Simulation summary

Boltzmann equation in the hybrid HSE06 gives monoclinic Pb<sub>3</sub>Cu<sub>8</sub>ZnO<sub>8</sub> (space group C2) a HSE06 BTE fraction of phonon thermal conductivity arising from intermode tunneling at 300 K of 9.58 %, a κ<sub>L</sub> anisotropy (max/min) at 300 K from the HSE06 phonon BTE of 1.35, a HSE06-BTE phonon thermal conductivity at 300 K, minimised over all directions of 2.26 W/m·K, a mean ratio of phonon linewidth to phonon frequency at 300 K from the Boltzmann equation with HSE06 force constants of 2.11 % and an orientation-averaged phonon thermal conductivity at 300 K calculated with the HSE06 hybrid functional of 2.64 W/m·K.

Boltzmann equation in the hybrid HSE06 predicts that orthorhombic B<sub>4</sub>As<sub>3</sub>P (space group Pmn2<sub>1</sub>) has a HSE06 BTE fraction of phonon thermal conductivity arising from intermode tunneling at 300 K of 0.00 %, a κ<sub>L</sub> anisotropy (max/min) at 300 K from the HSE06 phonon BTE of 1.13, a HSE06-BTE phonon thermal conductivity at 300 K, minimised over all directions of 272.31 W/m·K, a mean ratio of phonon linewidth to phonon frequency at 300 K from the Boltzmann equation with HSE06 force constants of 0.10 % and an orientation-averaged phonon thermal conductivity at 300 K calculated with the HSE06 hybrid functional of 288.2 W/m·K.